Simulation summary

With r2SCAN with semicore states, we obtain for an O atom (bonded to 2 Ga and 1 Zn at 1.85 to 1.94 Å) in amorphous In-Ga-Zn-O (In:Ga:Zn = 1:4:1) (quenched sample no. 2, free of defects) (remark: such values missed their lab check; a learned potential made the glass) an oxygen-17 quadrupolar coupling C_Q of 4.23 MHz.
Calculations on a nickel dopant on a hafnium site in monoclinic HfO₂ (charge +1, spin 1/2, about C1 symmetry, nucleus: Hf with 7 O at 2.04 to 2.37 Å, 2.37 Å from the atom with the most spin) with HSE06 hybrid DFT (remark: a lower, rearranged state exists; the ground state is unsure) yield a spin-up minus spin-down electron count in the atom's Voronoi cell of -0.009 electrons, a p-projected spin magnetization within the atom's PAW sphere of -0.001 electrons and a d-orbital spin population in the atom's PAW sphere of -0.008 electrons.
Calculations on W(NH₂)₂⁺ formation from gas-phase WO(NH₂)₂ (e⁻ + WO(NH₂)₂ → W(NH₂)₂⁺ + O + 2e⁻) with PBE0-D3(BJ)//ωB97X-D3(BJ) (remark: not checked against measurements) yield a thermochemical threshold at 0 K of 14.20 eV.
Calculations on the reaction Al* + 3 F* + 3 SiI4(g) → Al vacancy + AlI3(g) + 3 SiFI3(g) at a top Al atom (originally bonded to 5 F) on α-AlF₃(011̄2), 5c site (surface unit cell of 1.92 nm²) with ωB97M-V//r2SCAN+rVV10 (remark: r2SCAN+rVV10 missed its lab check on which materials etch) yield an overall reaction energy, normalized per atom removed of 4.71 eV.
With RPBE//r2SCAN+rVV10, we obtain for the reaction AsH3(g) + H* → AsH2* + H2(g) (exchange with a surface group; the two bonds swap partners) at a surface Ge atom next to Ge on hydrogen-covered silicon (001) 2×1 surface (surface cell area 2.36 nm²) (remark: not checked against measurements) an adsorption energy before reaction (negative if bound) of 0.17 eV, an E(separated products) − E(separated reactants) of -0.29 eV, a product-complex energy relative to the separated reactants (products adsorbed, not yet desorbed) of -0.11 eV and a desorption energy of the gaseous product of -0.18 eV.
With ωB97X-D3(BJ), we obtain for gaseous HfCl3(NCO)⁻ (doublet, anion of: trichloro(isocyanato)hafnium) a net Hirshfeld charge on the Hf atom of 0.44 e, a Hirshfeld partial charge on each chlorine atom of -0.33 e, a Hirshfeld charge on the isocyanato ligand of -0.46 e, a Hirshfeld spin population on the Hf atom of 0.84, an integrated spin density on each Cl atom (Hirshfeld partitioning) of 0.04 and a Hirshfeld spin population on the isocyanato ligand of 0.05.
Calculations on H on N's site in beta-Si3N4 (P63/m) (2c (on the threefold axis) N site, neutral, H relaxed off the site) with HSE06 hybrid DFT (remark: its small supercell probably lowers the symmetry) yield a minimum hydrogen–silicon separation within the combined coordination environment of H and its starting site of 1.42 Å, a H–Si distance for the 2nd nearest Si atom among the neighbors of H and of its initial site of 2.05 Å, a hydrogen–silicon separation (3rd closest Si atom neighbouring H or its initial position) of 2.14 Å, a minimum hydrogen–nitrogen separation within the combined coordination environment of H and its starting site of 2.40 Å and a length of each of the 2nd through 3rd shortest H–N contacts, counting neighbors of H and of its unrelaxed position of 2.48 Å.
Calculations on an O atom (bonded to 3 In and 1 Zn at 2.00 to 2.26 Å) in amorphous In-Ga-Zn-O (In:Ga:Zn = 4:2:3) (quenched sample no. 3, free of defects) with r2SCAN meta-GGA (remark: such values missed their lab check; a learned potential made the glass) yield an oxygen-17 quadrupolar coupling C_Q of -3.06 MHz and an EFG asymmetry parameter η of 0.51.
Calculations on the reaction CCHC* → CHC* + C* on Ru(0001) with harmonic transition-state theory on RPBE//rev-vdW-DF2 yield a log₁₀ of the forward rate constant kf (s⁻¹) at 200 °C of 3.7, a log₁₀ of the forward rate constant kf (s⁻¹) at 300 °C of 5.5, a log₁₀ of the forward rate constant kf (s⁻¹) at 400 °C of 6.7 and a common logarithm of the rate constant of the back reaction in s⁻¹ per site, at 300 °C and unit coverages of 2.3.
With ωB97M-V//r2SCAN+rVV10, we obtain for AlMe2Cl adsorbed on bare Ge(100), with buckled dimers (p(2×2)) (coverage 0.78 per nm², reacted: split into AlCH3Cl (on Ge) and CH3 (on Ge), 1 Al-C bond opened) (remark: the same calculation in r2SCAN+rVV10 missed its lab check; counts from the monomer, though the vapour can be largely dimers; other products may be lower) a reactive chemisorption energy, gas-phase reference (negative = exothermic) of -1.90 eV.
Calculations on the reaction NH3* + F* → NH2* + HF* on Rh(211) with optB88-vdW//rev-vdW-DF2 (remark: not checked against measurements) yield a reaction energy with each species adsorbed separately of 0.34 eV.
With scalar-relativistic Hartree-Fock, we obtain for a pair of neutral Ar and Y atoms in vacuum (ΔE = E_pair − ΣE_atom, lowest electronic state identified) (remark: not checked against measurements) an interatomic potential energy U(r) at r = 1.2 Å of 69.56 eV, an interatomic potential energy U(r) at r = 1.3 Å of 49.43 eV, an interatomic potential energy U(r) at r = 1.4 Å of 35.34 eV, an interatomic potential energy U(r) at r = 1.5 Å of 25.41 eV, an interatomic potential energy U(r) at r = 1.6 Å of 18.27 eV and an interatomic potential energy U(r) at r = 1.8 Å of 9.361 eV.
With B2GP-PLYP-D3(BJ)//ωB97X-D3(BJ), we obtain for the In(NH₂)₂ + NH₂ dissociation channel of the isolated In(NH₂)₃ molecule (remark: not checked against measurements) a BDE(0 K) of 3.00 eV.
With LAK on r2SCAN geometries, we obtain for an O atom (bonded to 1 In and 2 Ga; 3.30 Å from the defect) at an O vacancy (charge +2; the missing O was bonded to 1 In, 1 Ga and 1 Zn; nearest metals In at 2.4 Å, Zn at 2.4 Å, Ga at 3.2 Å, Ga at 3.3 Å and In at 3.4 Å) in amorphous In-Ga-Zn-O (In:Ga:Zn = 1:3:2) (remark: such values missed their lab check; a learned potential made the glass; includes a lasting rearrangement of the glass) an oxygen-17 quadrupolar coupling C_Q of 5.40 MHz.
Calculations on the gas-phase ion-pair formation e⁻ + Si(nPr)Cl2 → SiCl2⁻ + nPr⁺ (rearranged) + e⁻ with B2GP-PLYP-D3(BJ)//ωB97X-D3(BJ) (remark: not checked against measurements) yield a thermochemical threshold at 0 K of 7.96 eV.
With r2SCAN molecular dynamics, we obtain for one impact of a neutral 14.3 eV Xe atom on clean (111) surface of platinum (45° off-normal incidence, aimed along a line 1.37 Å from one top-layer Pt atom and 0.74 Å from another, substrate temperature 0 K) (remark: not checked against measurements; one trajectory, not a mean) a final kinetic energy of the scattered Xe atom of 8.66 eV, a percentage of initial kinetic energy retained by the reflected xenon of 60.6 %, an off-normal exit angle of the reflected Xe projectile of 63 ° and a θ_scat of reflected Xe (measured from the incident direction) of 73 °.
With DFT (PBEsol), we obtain for monoclinic (P21/c) HfO2 with Sn on 6.25% of the cation sites (clamped to the polar phase's (001) plane at -2% biaxial strain, in its own lowest orientation, one quasi-random Hf30Sn2O64 cell) (remark: not checked against measurements) a min(apc, bpc, cpc) of 4.917 Å, an intermediate pseudocubic lattice parameter of 5.129 Å and a longest pseudocubic lattice parameter of 5.349 Å.
Calculations on the oxygen vacancy in rhombohedral perovskite LaAlO₃ (charge 0, atom: O with 2 Al at 1.90 to 1.92 Å and 4 La at 2.55 to 2.80 Å, 2.7 Å from the defect) with HSE06 ΔSCF on r2SCAN geometries (remark: such values missed their lab check) yield an O 1s core-level binding energy shift from the defect-free crystal of 0.01 eV.
With r2SCAN+rVV10, we obtain for wurtzite AlN alloyed with Sc at 16.7% of the cation sites ((0001) film, equibiaxial strain -1%, one SQS realization (Al₄₀Sc₈N₄₈), single polarization domain) (remark: not checked against measurements) a C11 of 366 GPa, a C12 of 158 GPa, a C13 of 128 GPa, a C33 of 313 GPa and a C44 of 105 GPa.
Calculations on gaseous AlCl(NHMe) (name: chloro(methylamido)aluminium) with ωB97X-D3(BJ) yield a d(Al–Cl) of 2.117 Å, a d(Al–N) of 1.768 Å and a Cl–Al–N valence angle of 116 °.
With rev-vdW-DF2, we obtain for the reaction cyclo[C(CHCH)CHCHCHCHCH]* + O* → cyclo[C(CHCH)CCHCHCHCH]* + OH* on Mo(321) (remark: not checked against measurements) a reaction energy with each species adsorbed separately of 0.58 eV.
Calculations on the gas-phase dissociation Zn(SH) → Zn + SH with CCSD(T)//ωB97X-D3(BJ) (remark: not checked against measurements) yield a BDE(0 K) of 1.21 eV.
Calculations on Cl on S's site with added H near the interface of amorphous HfO2 on monolayer MoS2 (1.3 Å from interface 1 in monolayer MoS₂) with HSE06+D3(BJ) (remark: one site in one model; shallow levels aren't counted) yield an energetically favored charge state with EF at the top of the valence band of monolayer MoS₂ of 2 e and a most stable charge state for EF at the CBM of single-layer MoS₂ of 0.00 e.
With optB88-vdW//PBE0-D3(BJ), we obtain for the gas-phase reaction Co2(CO)8 → Co2(CO)7 + CO (remark: not checked against measurements; a ground state's spin is unsure) a reaction enthalpy at 298 K of 156.3 kJ/mol.